First-principles data

4H-silicon carbide (space group P63mc), O interstitial, spin magnetic moments of 1 and 0 μB in charge states -1 and -2, respectively, metastable in charge state -1 / r2SCAN (remark: one charge is never the lowest (negative U)) / ΔQ in the one-dimensional configuration coordinate diagram (-1/-2): 1.18 amu^½ Å / max. atomic displacement, -1/-2: 0.14 Å
diamond cubic silicon (space group Fd-3m), Sc interstitial, total magnetization (μB): 1 for q = +2, 2 for q = +1 / DD-r2SCAN (remark: the spin is unsure) / ΔQ in the one-dimensional configuration coordinate diagram (+2/+1): 0.86 amu^½ Å / max. atomic displacement, +2/+1: 0.06 Å
α-quartz SiO2 (space group P3221), Se on O's site, net spin 1 μB at charge -1 and 0 μB at charge -2, in a metastable form at charge -1 / r2SCAN (remark: one charge is never the lowest (negative U)) / ΔQ in the one-dimensional configuration coordinate diagram (-1/-2): 4.08 amu^½ Å / max. atomic displacement, -1/-2: 0.38 Å
monoclinic hafnium oxide (space group P21/c), Re substituting for Hf, total magnetization (μB): 1 for q = -4, 0 for q = -5 / HISS (remark: an unsure charge correction) / ΔQ in the one-dimensional configuration coordinate diagram (-4/-5): 2.36 amu^½ Å / max. atomic displacement, -4/-5: 0.13 Å
beta-silicon nitride (space group P63/m), O substituting for N, N site with 3 Si ligands, mean bond length 1.73 Å, net spin moment 1 μB when the charge is 0 and 0 μB when it is -1 / DD-r2SCAN (remark: one charge is never the lowest (negative U)) / ΔQ in the one-dimensional configuration coordinate diagram (0/-1): 1.96 amu^½ Å / max. atomic displacement, 0/-1: 0.34 Å
IGZO (space group P2/m), Al substituting for Ga neighboring the O vacancy, ordered cation arrangement, O site bonded to 1 Ga and 3 In at 2.15 Å on average, net magnetization 0 μB (q = +2), 1 μB (q = +1) / r2SCAN (remark: one charge is never the lowest (negative U); the pair isn't bound at some charges; one charge would lose its carrier to a band) / ΔQ in the one-dimensional configuration coordinate diagram (+2/+1): 3.35 amu^½ Å / max. atomic displacement, +2/+1: 0.17 Å
β-gallium oxide (space group C2/m), Li substituting for Ga, 4-fold O-coordinated Ga site, mean distance 1.84 Å, total magnetic moment 1 μB for q = -1 and 0 μB for q = -2, metastable configuration for q = -2 / DD-r2SCAN / ΔQ in the one-dimensional configuration coordinate diagram (-1/-2): 2.49 amu^½ Å / max. atomic displacement, -1/-2: 0.21 Å
H_i near the Si3N4/GaN interfaces (polar faces of GaN), inside the a-Si3N4 film, 0.9 Å from its boundary with nitrogen-face GaN(000-1) (interface no. 2), bonding partners 1 N at net charge +1, 1 Si at net charge -1 / HSE06 (remark: one site in one model; one charge is only metastable; this method missed its lab check; includes rebonding) / ΔQ = (Σ m_i ΔR_i²)^½ between charge states +1 and 0: 4.8 amu^½ Å
missing O atom near the interface of an Al2O3 film on Ge(001), 1.4 Å inside amorphous Al2O3 from interface 1 between Al2O3 and the upper (001) surface of Ge, site with 1 Al + 1 Ge coordination / HSE06 (remark: one site in one model; one charge is only metastable; includes a wider rearrangement of the stack; the carrier is trapped on other atoms nearby; this method missed its lab check; includes rebonding) / ΔQ = (Σ m_i ΔR_i²)^½ between charge states +1 and 0: 30.7 amu^½ Å
alpha-alumina (space group R-3c), C interstitial, spin magnetic moments of 1 and 0 μB in charge states +1 and 0, respectively, metastable in charge state 0 / DD-r2SCAN (remark: one charge is never the lowest (negative U)) / ΔQ in the one-dimensional configuration coordinate diagram (+1/0): 5.23 amu^½ Å / max. atomic displacement, +1/0: 1.00 Å
rutile titanium dioxide (space group P42/mnm), Ag substituting for Ti, spin magnetic moments of 1 and 0 μB in charge states 0 and -1, respectively, metastable in charge state 0 / r2SCAN (remark: the spin is unsure; depends on the cell's size) / ΔQ in the one-dimensional configuration coordinate diagram (0/-1): 1.11 amu^½ Å / max. atomic displacement, 0/-1: 0.10 Å
ordered Hf0.5Zr0.5O2 (space group Pc), Cu substituting for Hf, total magnetization (μB): 4 for q = +1, 3 for q = 0 / HISS (remark: one charge is never the lowest (negative U); the same atoms are lower as another defect; the spin is unsure) / ΔQ in the one-dimensional configuration coordinate diagram (+1/0): 3.10 amu^½ Å / max. atomic displacement, +1/0: 0.16 Å
wurtzite gallium nitride, Au interstitial, spin magnetic moments of 0 and 1 μB in charge states +1 and 0, respectively, metastable in charge state +1 / r2SCAN / ΔQ in the one-dimensional configuration coordinate diagram (+1/0): 5.57 amu^½ Å / max. atomic displacement, +1/0: 0.61 Å
Si2N2O (space group Cmc21), vacancy of N, net spin 0 μB at charge +1 and 1 μB at charge 0 / HSE06 (remark: the same atoms are lower as another defect) / ΔQ in the one-dimensional configuration coordinate diagram (+1/0): 3.15 amu^½ Å / max. atomic displacement, +1/0: 0.39 Å
an O vacancy near the interface of amorphous Al2O3 on amorphous InGaZn4O7, 1.0 Å into the amorphous InGaZn4O7 from interface 1, at a site bonded to 1 Al + 2 Ga + 1 Zn / HSE06 (remark: one site in one model; one charge is only metastable; the glass itself may hold the carrier; not converged with the cell's size; a lower structure may be missing; this method missed its lab check; includes rebonding) / ΔQ = (Σ m_i ΔR_i²)^½ between charge states +2 and 0: 25.5 amu^½ Å
hydrogen interstitial near the heterointerface of an amorphous HfO2 film on amorphous In3GaZn2O8, amorphous HfO2 layer, 0.1 Å away from interface 2, bonded to 1 oxygen when the charge is +1, and to 1 hafnium and 1 indium when it is -1 / HSE06 (remark: one site in one model; one charge is only metastable; its depth differs with its charge; this method missed its lab check; includes rebonding) / ΔQ = (Σ m_i ΔR_i²)^½ between charge states +1 and -1: 10.6 amu^½ Å
monoclinic ZrO2 (space group P21/c), interstitial H, net spin 1 μB at charge 0 and 0 μB at charge -1, in a metastable form at charge 0 / DD-r2SCAN (remark: one charge is never the lowest (negative U)) / ΔQ in the one-dimensional configuration coordinate diagram (0/-1): 2.89 amu^½ Å / max. atomic displacement, 0/-1: 0.57 Å
germanium-I, substitutional C impurity neighboring the H interstitial, spin magnetic moments of 1 and 0 μB in charge states 0 and -1, respectively, metastable in charge state -1 / HSE06 / ΔQ in the one-dimensional configuration coordinate diagram (0/-1): 3.62 amu^½ Å / max. atomic displacement, 0/-1: 0.30 Å
oxygen interstitial near the heterointerface of an amorphous Al2O3 film on amorphous InGa3Zn2O8, amorphous InGa3Zn2O8 layer, 1.6 Å away from interface 2, bonded to 1 oxygen when the charge is +2, and to 2 gallium and 1 zinc when it is -2 / HSE06 (remark: one site in one model; includes a wider rearrangement of the stack; this method missed its lab check; includes rebonding) / ΔQ = (Σ m_i ΔR_i²)^½ between charge states 0 and -2: 10.6 amu^½ Å
bixbyite indium oxide, Cu substituting for In, 6-fold O-coordinated In site, mean distance 2.18 Å, total magnetic moment 2 μB for q = 0 and 1 μB for q = -1, metastable configuration for q = -1 / HISS / ΔQ in the one-dimensional configuration coordinate diagram (0/-1): 2.52 amu^½ Å / max. atomic displacement, 0/-1: 0.30 Å
missing N atom near the interface of a Si2N2O film on Si(001), interface 2, depth 4.6 Å into a-Si2N2O, 3 silicon neighbors / HSE06 (remark: one site in one model; one charge is only metastable; this method missed its lab check; includes rebonding) / ΔQ = (Σ m_i ΔR_i²)^½ between charge states +1 and -1: 13.6 amu^½ Å
wurtzite aluminum nitride, Ru substituting for Al, total magnetization (μB): 1 for q = 0, 2 for q = -1 / DD-r2SCAN (remark: the spin is unsure) / ΔQ in the one-dimensional configuration coordinate diagram (0/-1): 0.95 amu^½ Å / max. atomic displacement, 0/-1: 0.13 Å